We ran DFT (r2SCAN) on Y7Au2Se2 (Imm2) and found that its E_form is -1.09 eV atom⁻¹.

We ran DFT (r2SCAN) on orthorhombic SrCaPdCu (Amm2) and found that its E_form is -0.38 eV atom⁻¹.

When tetragonal Cd2AsBr (I-42d) is calculated with r2SCAN+rVV10, the E_form is -0.44 eV atom⁻¹.

When Ti6NiC4 (Cmcm) is calculated with DFT (r2SCAN), the E_form is -0.85 eV atom⁻¹.

We ran DFT (r2SCAN) on monoclinic Sr3Al2Ge4 (C2/m) and found that its E_form is -0.59 eV atom⁻¹.

When trigonal NiPt7Cu4 (P-3m1) is calculated with DFT (r2SCAN), the E_form is -0.14 eV atom⁻¹.

We ran DFT (r2SCAN) on orthorhombic Ti6Mn5Co (Immm) and found that its E_form is -0.17 eV atom⁻¹.

We ran DFT (r2SCAN) on tetragonal CaCuZn6 (P4/mmm) and found that its E_form is -0.13 eV atom⁻¹.

When monoclinic Sr2EuNbO6 (P21/c) is calculated with DFT (r2SCAN), the E_form is -3.18 eV atom⁻¹.

We ran DFT (r2SCAN) on WCrIr2 (Pmm2) and found that its E_form is -0.29 eV atom⁻¹.

When monoclinic HoYO2Te (P21/m) is calculated with DFT (r2SCAN), the E_form is -3.29 eV atom⁻¹.

When orthorhombic Rb7O2BrCl2 (Imm2) is calculated with r2SCAN+rVV10, the E_form is -1.59 eV atom⁻¹.

When monoclinic TlSr2PuBr8 (P2/m) is calculated with r2SCAN+U, the E_form is -2.00 eV atom⁻¹.

When monoclinic Mg8Pd2In (C2/m) is calculated with DFT (r2SCAN), the E_form is -0.34 eV atom⁻¹.

We ran DFT (r2SCAN) on tetragonal Sr2Ga3Al4Sn (P-4m2) and found that its E_form is -0.35 eV atom⁻¹.

We ran r2SCAN+rVV10 on triclinic C18H10Cl2O2 (P-1) and found that its E_form is -0.05 eV atom⁻¹.